{"compound": "Ni5Zr3", "space_group": "Cmcm, no. 63", "method": "r2SCAN meta-GGA", "unscreened Drude plasma energy [eV]": 2.41, "lowest principal unscreened plasma frequency [eV]": 2.21, "energy of the lowest-lying plasmon [eV]": 15.29, "localized surface plasmon resonance quality factor −ε1/ε2 at 633 nm": 0.10, "total solar absorptance of an opaque surface [%]": 37, "luminous transmittance T_lum for a 10 nm thin film [%]": 18}
{"compound": "Ga4CuIrY2", "space_group": "Amm2, no. 38", "method": "r2SCAN meta-GGA", "unscreened Drude plasma energy [eV]": 3.74, "lowest principal unscreened plasma frequency [eV]": 2.72, "energy of the lowest-lying plasmon [eV]": 14.65, "total solar absorptance of an opaque surface [%]": 46, "luminous transmittance T_lum for a 10 nm thin film [%]": 24, "spectral extent of optical hyperbolicity [eV]": 0.00}
{"compound": "Cu3CaSi2", "space_group": "C2/m, no. 12", "method": "r2SCAN meta-GGA", "unscreened Drude plasma energy [eV]": 4.77, "lowest principal unscreened plasma frequency [eV]": 3.70, "energy of the lowest-lying plasmon [eV]": 15.13, "localized surface plasmon resonance quality factor −ε1/ε2 at 633 nm": 0.67, "total solar absorptance of an opaque surface [%]": 38, "luminous transmittance T_lum for a 10 nm thin film [%]": 43}
{"compound": "Sc6Mg2CN", "space_group": "Fm-3m", "method": "r2SCAN meta-GGA", "unscreened Drude plasma energy [eV]": 2.15, "energy of the lowest-lying plasmon [eV]": 13.04, "total solar absorptance of an opaque surface [%]": 55, "luminous transmittance T_lum for a 10 nm thin film [%]": 28, "average imaginary part of the interband relative permittivity (800–2500 nm)": 15}